Relaxed structures from a DFT study of interstitial He at the Frank partial of interstitial type in Si (Fd-3m)

They can include metastable forms and reference structures, such as a clean host or a free molecule. Learned potentials proposed many of the starting structures, and made any amorphous part.

The defect in the dipole's cell (HeSi624), relaxed in r2SCAN:
625
Lattice="20.0514 -20.3168 -0.0005 20.2121 20.3168 -0.0013 0 0 15.3992" pbc="T T T"
Si 25.358 -12.389 0.02
Si 18.648 -9.758 0.017
Si 14.112 -9.169 0.001
Si 20.896 -9.009 0.038
Si 14.131 -6.776 0.041
Si 25.556 6.787 0.039
Si 18.795 9.021 0.039
Si 25.576 9.18 0
Si 21.043 9.77 0.017
Si 14.335 12.402 0.021
Si 25.372 -10.046 0.059
Si 27.656 -9.515 0.103
Si 27.653 -7.132 0.12
Si 20.921 -6.658 0.078
Si 29.917 -6.549 0.133
Si 23.199 -5.968 0.1
Si 16.365 -5.901 0.066
Si 23.242 -3.592 0.14
Si 16.379 -3.52 0.117
Si 11.798 -2.814 0.119
Si 18.657 -2.739 0.128
Si 21.03 2.75 0.127
Si 27.881 2.831 0.115
Si 23.307 3.532 0.116
Si 16.448 3.605 0.139
Si 23.322 5.912 0.065
Si 16.491 5.981 0.1
Si 9.776 6.565 0.132
Si 18.769 6.67 0.078
Si 12.039 7.147 0.119
Si 12.036 9.529 0.103
Si 14.32 10.059 0.059
Si 29.936 -4.151 0.178
Si 25.529 -2.882 0.168
Si 18.706 -0.367 0.192
Si 20.981 0.378 0.192
Si 14.162 2.895 0.167
Si 9.758 4.168 0.176
Si 25.518 -0.46 0.28
Si 14.173 0.473 0.279
Si 11.913 -0.295 0.424
Si 27.779 0.312 0.427
Si 8.304 -1.34 1.472
Si 31.392 1.328 1.53
Si 6.017 -1.136 1.598
Si 33.695 1.138 1.612
Si 35.851 -1.949 1.743
Si 33.741 -1.122 1.661
Si 5.959 1.126 1.656
Si 3.85 1.957 1.739
Si 37.83 1.978 1.742
Si 22.095 18.348 1.733
Si 19.762 -19.148 1.755
Si 17.564 -15.996 1.835
Si 6.387 -4.769 1.839
Si 8.505 -3.636 1.838
Si 31.16 3.643 1.848
Si 33.301 4.766 1.828
Si 22.134 16.007 1.835
Si 19.949 19.157 1.751
Si 24.12 -16.06 1.869
Si 19.758 -15.204 1.854
Si 13.076 -13.222 1.86
Si 26.442 -13.249 1.944
Si 19.754 -12.872 1.896
Si 15.258 -12.238 1.885
Si 21.988 -12.143 1.919
Si 15.269 -9.879 1.923
Si 10.806 -9.578 1.888
Si 17.498 -9.021 1.945
Si 10.854 -7.198 1.885
Si 33.332 -4.73 1.898
Si 35.629 -4.248 1.871
Si 6.364 4.742 1.898
Si 28.832 7.213 1.884
Si 22.191 9.031 1.945
Si 28.882 9.592 1.888
Si 24.419 9.888 1.922
Si 17.705 12.155 1.919
Si 24.429 12.245 1.885
Si 19.939 12.882 1.897
Si 26.612 13.223 1.864
Si 13.251 13.261 1.945
Si 19.94 15.212 1.855
Si 28.739 -10.435 2.031
Si 22.009 -9.808 1.96
Si 24.284 -9.18 1.986
Si 30.999 -7.487 2.042
Si 24.306 -6.816 2.022
Si 17.516 -6.659 1.987
Si 26.586 -6.197 2.048
Si 12.975 -6.035 1.969
Si 19.778 -5.883 2.007
Si 12.965 -3.597 2.034
Si 19.81 -3.519 2.049
Si 15.225 -2.738 2.049
Si 24.459 2.749 2.049
Si 19.878 3.53 2.048
Si 26.717 3.61 2.032
Si 19.911 5.893 2.006
Si 26.711 6.047 1.968
Si 13.105 6.21 2.047
Si 22.172 6.669 1.986
Si 15.385 6.829 2.021
Si 8.694 7.501 2.042
Si 15.407 9.192 1.986
Si 17.682 9.82 1.961
Si 10.953 10.45 2.032
Si 26.622 -3.79 2.084
Si 28.9 -3.146 2.139
Si 22.098 -2.787 2.068
Si 22.121 -0.41 2.124
Si 17.567 0.422 2.124
Si 17.591 2.798 2.067
Si 10.791 3.159 2.135
Si 13.069 3.803 2.082
Si 15.301 -0.342 2.176
Si 24.387 0.353 2.177
Si 28.81 -0.708 2.431
Si 10.878 0.72 2.423
Si 8.83 -0.07 3.335
Si 30.86 0.054 3.37
Si 5.041 -1.927 3.545
Si 32.545 -1.598 3.583
Si 2.887 -1.159 3.648
Si 7.159 1.597 3.576
Si 34.665 1.933 3.556
Si 20.77 -18.343 3.684
Si 36.85 -1.146 3.666
Si 2.855 1.154 3.666
Si 36.819 1.167 3.653
Si 34.508 4.223 3.747
Si 18.936 18.352 3.681
Si 20.835 -16 3.774
Si 23.05 -15.261 3.797
Si 16.465 -15.232 3.764
Si 16.428 -12.91 3.805
Si 23.079 -12.947 3.841
Si 18.641 -12.101 3.825
Si 11.953 -10.239 3.813
Si 9.706 -6.543 3.8
Si 5.184 -4.216 3.755
Si 9.727 -4.152 3.786
Si 32.25 -3.88 3.824
Si 7.446 3.883 3.819
Si 29.95 4.171 3.79
Si 29.979 6.56 3.8
Si 32.119 7.713 3.789
Si 27.735 10.25 3.814
Si 21.05 12.111 3.826
Si 27.782 12.614 3.793
Si 23.262 12.92 3.806
Si 16.615 12.958 3.842
Si 23.228 15.241 3.766
Si 16.647 15.271 3.799
Si 18.863 16.01 3.775
Si 25.358 -12.39 3.87
Si 25.372 -10.046 3.908
Si 18.647 -9.76 3.867
Si 14.113 -9.169 3.85
Si 20.895 -9.01 3.888
Si 14.131 -6.776 3.89
Si 20.92 -6.659 3.928
Si 23.199 -5.969 3.95
Si 16.365 -5.901 3.916
Si 23.321 5.912 3.915
Si 16.491 5.981 3.949
Si 18.769 6.67 3.928
Si 25.555 6.788 3.889
Si 18.795 9.021 3.889
Si 25.575 9.18 3.85
Si 21.043 9.77 3.867
Si 14.32 10.059 3.909
Si 14.335 12.402 3.871
Si 27.656 -9.516 3.953
Si 27.652 -7.133 3.97
Si 29.916 -6.552 3.983
Si 29.936 -4.155 4.029
Si 23.241 -3.593 3.99
Si 16.379 -3.521 3.967
Si 25.527 -2.883 4.018
Si 11.798 -2.814 3.968
Si 18.657 -2.739 3.978
Si 18.706 -0.367 4.041
Si 20.981 0.377 4.042
Si 21.029 2.75 3.977
Si 27.883 2.827 3.968
Si 14.162 2.895 4.017
Si 23.306 3.532 3.966
Si 16.447 3.605 3.989
Si 9.758 4.167 4.026
Si 9.776 6.565 3.982
Si 12.039 7.147 3.969
Si 12.036 9.529 3.953
Si 25.513 -0.461 4.13
Si 14.173 0.473 4.128
Si 11.913 -0.295 4.274
Si 27.772 0.308 4.279
Si 8.305 -1.34 5.322
Si 31.393 1.347 5.335
Si 6.018 -1.136 5.448
Si 33.741 -1.119 5.512
Si 5.96 1.126 5.506
Si 33.681 1.143 5.455
Si 19.756 -19.148 5.603
Si 35.852 -1.947 5.592
Si 3.852 1.957 5.591
Si 37.822 1.978 5.587
Si 22.094 18.349 5.582
Si 19.947 19.158 5.601
Si 24.121 -16.06 5.719
Si 17.562 -15.997 5.684
Si 19.757 -15.204 5.703
Si 13.077 -13.213 5.712
Si 19.753 -12.872 5.746
Si 15.261 -12.236 5.734
Si 10.806 -9.578 5.737
Si 10.854 -7.199 5.735
Si 6.386 -4.767 5.689
Si 35.627 -4.247 5.721
Si 8.505 -3.636 5.688
Si 31.185 3.646 5.68
Si 6.364 4.742 5.747
Si 33.305 4.778 5.681
Si 28.832 7.214 5.733
Si 28.882 9.592 5.737
Si 24.429 12.246 5.735
Si 19.939 12.883 5.747
Si 26.611 13.225 5.713
Si 19.939 15.214 5.705
Si 22.133 16.007 5.685
Si 26.442 -13.249 5.794
Si 21.988 -12.143 5.768
Si 15.27 -9.878 5.772
Si 22.009 -9.808 5.81
Si 24.284 -9.18 5.835
Si 17.498 -9.02 5.795
Si 17.516 -6.658 5.837
Si 12.975 -6.035 5.818
Si 33.332 -4.734 5.752
Si 26.711 6.047 5.817
Si 22.171 6.67 5.836
Si 22.19 9.031 5.795
Si 15.407 9.192 5.836
Si 17.682 9.819 5.811
Si 24.418 9.889 5.772
Si 17.705 12.154 5.77
Si 13.251 13.259 5.797
Si 28.739 -10.436 5.881
Si 30.999 -7.488 5.892
Si 24.306 -6.816 5.872
Si 26.586 -6.197 5.898
Si 19.778 -5.883 5.857
Si 26.622 -3.789 5.934
Si 12.965 -3.597 5.883
Si 19.81 -3.519 5.899
Si 22.097 -2.787 5.918
Si 15.225 -2.738 5.899
Si 24.459 2.749 5.898
Si 17.59 2.798 5.917
Si 19.876 3.53 5.897
Si 26.718 3.609 5.883
Si 13.069 3.803 5.932
Si 19.91 5.894 5.856
Si 13.105 6.21 5.897
Si 15.385 6.829 5.871
Si 8.694 7.501 5.892
Si 10.953 10.449 5.882
Si 28.901 -3.145 5.988
Si 22.12 -0.411 5.975
Si 15.301 -0.341 6.026
Si 17.567 0.422 5.974
Si 24.385 0.353 6.028
Si 10.791 3.159 5.985
Si 28.813 -0.706 6.279
Si 10.879 0.72 6.273
Si 8.831 -0.07 7.185
Si 30.864 0.078 7.195
Si 5.041 -1.926 7.395
Si 32.538 -1.587 7.43
Si 7.16 1.596 7.426
Si 34.658 1.936 7.4
Si 20.767 -18.342 7.531
Si 2.886 -1.158 7.498
Si 36.85 -1.144 7.516
Si 2.852 1.155 7.514
Si 36.813 1.17 7.499
Si 18.935 18.354 7.531
Si 20.834 -16 7.623
Si 23.05 -15.261 7.646
Si 16.466 -15.231 7.614
Si 9.706 -6.543 7.65
Si 5.183 -4.216 7.605
Si 9.728 -4.152 7.636
Si 29.96 4.165 7.624
Si 34.509 4.227 7.597
Si 29.982 6.557 7.646
Si 32.118 7.717 7.639
Si 27.781 12.616 7.642
Si 23.228 15.241 7.615
Si 16.646 15.273 7.649
Si 18.862 16.011 7.625
Si 16.429 -12.909 7.655
Si 23.079 -12.947 7.691
Si 25.358 -12.389 7.72
Si 18.642 -12.1 7.674
Si 11.952 -10.235 7.663
Si 18.647 -9.76 7.716
Si 14.113 -9.168 7.7
Si 20.895 -9.009 7.738
Si 14.131 -6.775 7.74
Si 32.248 -3.873 7.672
Si 7.447 3.883 7.669
Si 25.554 6.789 7.737
Si 18.795 9.021 7.739
Si 25.575 9.181 7.699
Si 21.043 9.771 7.717
Si 27.734 10.253 7.66
Si 21.05 12.111 7.675
Si 14.336 12.401 7.722
Si 23.262 12.92 7.656
Si 16.615 12.959 7.692
Si 25.372 -10.046 7.758
Si 27.656 -9.515 7.803
Si 27.653 -7.133 7.819
Si 20.92 -6.658 7.778
Si 29.916 -6.551 7.832
Si 23.199 -5.969 7.8
Si 16.366 -5.901 7.765
Si 23.242 -3.593 7.84
Si 16.379 -3.52 7.816
Si 11.798 -2.814 7.818
Si 18.657 -2.739 7.828
Si 21.027 2.75 7.826
Si 27.889 2.826 7.815
Si 23.303 3.532 7.814
Si 16.447 3.605 7.839
Si 23.32 5.912 7.764
Si 16.491 5.981 7.799
Si 9.776 6.565 7.832
Si 18.769 6.67 7.778
Si 12.039 7.147 7.819
Si 12.036 9.529 7.803
Si 14.32 10.058 7.759
Si 29.935 -4.154 7.878
Si 25.528 -2.883 7.868
Si 18.706 -0.367 7.891
Si 20.98 0.378 7.892
Si 14.162 2.895 7.867
Si 9.758 4.167 7.876
Si 25.516 -0.461 7.98
Si 14.173 0.473 7.978
Si 11.913 -0.295 8.123
Si 27.777 0.309 8.128
Si 8.305 -1.34 9.172
Si 31.392 1.35 9.178
Si 6.018 -1.136 9.297
Si 33.68 1.147 9.303
Si 35.849 -1.945 9.441
Si 33.739 -1.115 9.359
Si 5.96 1.126 9.355
Si 3.852 1.957 9.438
Si 37.819 1.979 9.433
Si 22.093 18.349 9.432
Si 19.754 -19.147 9.45
Si 17.563 -15.996 9.533
Si 6.387 -4.768 9.539
Si 8.505 -3.636 9.538
Si 31.186 3.649 9.52
Si 33.305 4.781 9.53
Si 22.133 16.007 9.535
Si 19.947 19.158 9.451
Si 24.121 -16.059 9.568
Si 19.758 -15.203 9.552
Si 13.077 -13.21 9.561
Si 26.442 -13.249 9.644
Si 19.754 -12.872 9.596
Si 15.261 -12.234 9.584
Si 21.988 -12.143 9.618
Si 15.27 -9.877 9.622
Si 10.806 -9.576 9.587
Si 17.499 -9.02 9.645
Si 10.854 -7.197 9.585
Si 33.331 -4.73 9.6
Si 35.627 -4.245 9.57
Si 6.364 4.742 9.597
Si 28.828 7.221 9.575
Si 22.191 9.031 9.644
Si 28.88 9.597 9.583
Si 24.419 9.889 9.622
Si 17.705 12.155 9.62
Si 24.43 12.246 9.585
Si 19.939 12.884 9.597
Si 26.612 13.223 9.563
Si 13.251 13.261 9.646
Si 19.938 15.215 9.554
Si 28.739 -10.435 9.731
Si 22.009 -9.807 9.66
Si 24.284 -9.179 9.685
Si 30.999 -7.487 9.742
Si 24.306 -6.816 9.721
Si 17.516 -6.658 9.687
Si 26.586 -6.196 9.748
Si 12.975 -6.034 9.668
Si 19.778 -5.882 9.706
Si 12.965 -3.597 9.733
Si 19.81 -3.518 9.748
Si 15.225 -2.737 9.748
Si 24.456 2.749 9.744
Si 19.876 3.53 9.747
Si 26.712 3.61 9.725
Si 19.91 5.893 9.706
Si 26.71 6.049 9.665
Si 13.105 6.211 9.747
Si 22.172 6.67 9.685
Si 15.385 6.829 9.721
Si 8.694 7.502 9.741
Si 15.407 9.192 9.686
Si 17.682 9.82 9.661
Si 10.953 10.45 9.732
Si 26.623 -3.788 9.784
Si 28.902 -3.143 9.838
Si 22.098 -2.787 9.768
Si 22.12 -0.41 9.824
Si 17.567 0.422 9.824
Si 17.59 2.798 9.767
Si 10.791 3.159 9.835
Si 13.069 3.803 9.782
Si 15.301 -0.341 9.876
Si 24.386 0.353 9.876
Si 28.816 -0.704 10.129
Si 10.878 0.72 10.123
Si 8.83 -0.07 11.035
Si 30.869 0.081 11.043
Si 5.041 -1.927 11.244
Si 34.659 1.939 11.248
Si 32.54 -1.586 11.278
Si 2.887 -1.158 11.347
Si 36.814 1.17 11.347
Si 7.159 1.597 11.276
Si 20.769 -18.342 11.377
Si 36.849 -1.143 11.365
Si 2.854 1.155 11.362
Si 29.926 4.183 11.435
Si 34.509 4.229 11.445
Si 18.935 18.354 11.38
Si 20.836 -16 11.472
Si 23.051 -15.261 11.496
Si 16.466 -15.23 11.463
Si 16.43 -12.908 11.505
Si 23.079 -12.947 11.54
Si 18.642 -12.1 11.524
Si 11.951 -10.235 11.513
Si 9.706 -6.543 11.5
Si 5.184 -4.216 11.455
Si 9.727 -4.152 11.486
Si 32.249 -3.871 11.521
Si 7.446 3.883 11.519
Si 29.974 6.569 11.488
Si 32.118 7.717 11.489
Si 25.575 9.18 11.549
Si 27.736 10.249 11.512
Si 21.05 12.111 11.524
Si 27.783 12.613 11.493
Si 23.263 12.919 11.506
Si 16.614 12.96 11.542
Si 23.228 15.241 11.465
Si 16.645 15.274 11.499
Si 18.862 16.012 11.475
Si 25.358 -12.389 11.57
Si 25.372 -10.045 11.608
Si 18.647 -9.759 11.566
Si 14.113 -9.167 11.55
Si 20.896 -9.009 11.588
Si 14.131 -6.775 11.59
Si 20.921 -6.658 11.628
Si 23.199 -5.968 11.649
Si 16.366 -5.901 11.615
Si 23.321 5.912 11.614
Si 16.491 5.981 11.649
Si 18.769 6.67 11.628
Si 25.555 6.788 11.588
Si 18.795 9.021 11.588
Si 21.043 9.77 11.566
Si 14.32 10.06 11.609
Si 14.335 12.403 11.572
Si 27.656 -9.514 11.652
Si 27.653 -7.132 11.669
Si 29.917 -6.55 11.682
Si 29.936 -4.152 11.728
Si 23.242 -3.592 11.69
Si 16.379 -3.52 11.666
Si 25.528 -2.882 11.718
Si 11.798 -2.814 11.668
Si 18.657 -2.739 11.677
Si 18.706 -0.367 11.741
Si 20.981 0.378 11.741
Si 21.028 2.75 11.676
Si 27.875 2.828 11.658
Si 14.162 2.895 11.716
Si 23.305 3.532 11.664
Si 16.447 3.605 11.689
Si 9.758 4.168 11.726
Si 9.776 6.565 11.681
Si 12.039 7.147 11.669
Si 12.036 9.53 11.653
Si 25.516 -0.46 11.829
Si 14.173 0.473 11.828
Si 11.913 -0.295 11.973
Si 27.776 0.31 11.976
Si 8.304 -1.34 13.022
Si 31.393 1.368 13.016
Si 6.017 -1.136 13.147
Si 33.738 -1.11 13.207
Si 5.959 1.126 13.205
Si 33.692 1.152 13.157
Si 19.76 -19.148 13.297
Si 35.848 -1.943 13.291
Si 3.85 1.957 13.288
Si 37.826 1.979 13.279
Si 31.137 3.683 13.323
Si 22.094 18.348 13.281
Si 19.948 19.157 13.299
Si 24.12 -16.06 13.418
Si 17.566 -15.996 13.381
Si 19.759 -15.203 13.401
Si 13.079 -13.21 13.411
Si 19.755 -12.872 13.445
Si 15.262 -12.232 13.433
Si 10.806 -9.578 13.438
Si 10.854 -7.199 13.435
Si 6.387 -4.769 13.389
Si 35.627 -4.244 13.42
Si 8.505 -3.636 13.388
Si 6.364 4.742 13.447
Si 33.296 4.783 13.372
Si 28.832 7.211 13.432
Si 28.882 9.59 13.436
Si 24.43 12.245 13.435
Si 19.94 12.882 13.446
Si 26.613 13.222 13.414
Si 19.94 15.213 13.402
Si 22.133 16.007 13.384
Si 26.442 -13.249 13.494
Si 21.989 -12.143 13.468
Si 15.27 -9.876 13.472
Si 22.01 -9.807 13.51
Si 24.285 -9.179 13.535
Si 17.499 -9.019 13.494
Si 17.516 -6.657 13.536
Si 12.975 -6.034 13.518
Si 33.331 -4.727 13.45
Si 26.711 6.047 13.516
Si 22.172 6.669 13.535
Si 22.191 9.031 13.494
Si 15.407 9.192 13.535
Si 17.682 9.82 13.51
Si 24.419 9.888 13.472
Si 17.705 12.155 13.469
Si 13.251 13.264 13.496
Si 28.739 -10.435 13.581
Si 30.999 -7.486 13.592
Si 24.307 -6.815 13.571
Si 26.587 -6.195 13.597
Si 19.778 -5.882 13.556
Si 26.625 -3.787 13.633
Si 12.965 -3.597 13.583
Si 19.81 -3.518 13.598
Si 22.098 -2.787 13.617
Si 15.225 -2.737 13.598
Si 24.458 2.749 13.595
Si 17.591 2.798 13.617
Si 19.877 3.53 13.598
Si 26.716 3.61 13.578
Si 13.069 3.803 13.632
Si 19.911 5.893 13.556
Si 13.105 6.211 13.597
Si 15.385 6.829 13.571
Si 8.694 7.502 13.591
Si 10.953 10.45 13.581
Si 28.903 -3.14 13.688
Si 22.121 -0.41 13.674
Si 15.301 -0.341 13.726
Si 17.567 0.422 13.673
Si 24.387 0.353 13.727
Si 10.791 3.159 13.685
Si 28.823 -0.698 13.978
Si 10.878 0.72 13.973
Si 8.83 -0.07 14.884
Si 30.869 0.1 14.896
Si 5.041 -1.927 15.094
Si 32.537 -1.576 15.127
Si 7.158 1.597 15.125
Si 34.71 1.919 15.107
He 32.389 2.754 15.149
Si 20.766 -18.343 15.23
Si 2.886 -1.159 15.197
Si 36.856 -1.155 15.216
Si 2.852 1.155 15.213
Si 36.851 1.155 15.202
Si 18.942 18.347 15.23
Si 20.834 -16 15.323
Si 23.05 -15.261 15.346
Si 16.474 -15.225 15.312
Si 5.184 -4.216 15.305
Si 9.727 -4.152 15.336
Si 29.946 4.167 15.322
Si 34.527 4.223 15.289
Si 29.977 6.555 15.35
Si 32.117 7.713 15.34
Si 27.783 12.612 15.343
Si 23.228 15.241 15.315
Si 16.647 15.272 15.347
Si 18.865 16.007 15.324
Si 16.43 -12.905 15.355
Si 23.079 -12.947 15.39
Si 18.643 -12.099 15.374
Si 11.951 -10.238 15.364
Si 9.706 -6.543 15.35
Si 32.248 -3.864 15.371
Si 7.446 3.883 15.369
Si 27.737 10.248 15.363
Si 21.05 12.111 15.375
Si 23.263 12.919 15.356
Si 16.615 12.959 15.391
